Simulation summary

| compound | symmetry | case | method | remark | result |
|---|---|---|---|---|---|
| ZrNiH3 | Cmcm | p-type carriers | r2SCAN + spin-orbit coupling | The undoped crystal's own electrons and holes change the coefficient by 10 μV/K or more up to 10²¹ per cm³ at 300 K, up to 10²¹ at 600 K and up to 10²¹ at 900 K, and the second set's often at heavier doping and lower temperature too. Those values hang on the overlap, and on giving electrons and holes the same relaxation time. r2SCAN can close a real gap | thermoelectric power (TEP) at 900 K with doping of 1e+18 per cubic centimetre 4 μV K⁻¹; thermoelectric power (TEP) at 900 K with doping of 1e+19 per cubic centimetre 4 μV K⁻¹; thermoelectric power (TEP) at 900 K with doping of 1e+20 per cubic centimetre 4 μV K⁻¹; thermoelectric power (TEP) at 900 K with doping of 1e+21 per cubic centimetre 5 μV K⁻¹ |
| BaLa2Sc2O7 | P42/mnm | - | r²SCAN | - | average on-site force constant of Ba 97 N/m; average on-site force constant of La 192 N/m; average on-site force constant of Sc 278 N/m; average on-site force constant of O 142 N/m |
| MgCdSn2P4 | I-4 | - | r2SCAN+rVV10 | - | E_form -0.28 eV atom⁻¹ |
| AlTi4N3 | P63/mmc | at 300 K | r²SCAN | - | cubic anharmonic force as a percentage of the harmonic force at classical thermal displacements 13; % of heat-carrying phonon scattering from 4ph processes 6; tunnelling contribution as a percentage of thermal conductivity 1 |